Computed values

Al2Ge2O7 in C2/c, monoclinic / DFT (r2SCAN) / mean Bader effective charge Q_B of Al: 2.59 e / mean Bader effective charge Q_B of Ge: 2.55 e / mean Bader effective charge Q_B of O: -1.47 e
GeNa2O6Te in P-31c, trigonal / DFT (r2SCAN) / second-order elastic constant C11: 245 GPa / second-order elastic constant C12: 103 GPa / second-order elastic constant C13: 30.8 GPa / second-order elastic constant C33: 117 GPa / second-order elastic constant C44: 29.3 GPa / second-order elastic constant C15: 8.3 GPa
NiSi2Sm in Cmcm, orthorhombic / DFT (r2SCAN) / mean Bader effective charge Q_B of Sm: 1.52 e / mean Bader effective charge Q_B of Ni: -0.89 e / mean Bader effective charge Q_B of Si: -0.31 e
Co3N3Ti4Zr2 in C2/c, monoclinic / DFT (r2SCAN) / N 2p orbital occupancy per atom: 4.1 / centroid of the occupied N 2p PDOS (E_F = 0): -5.28 eV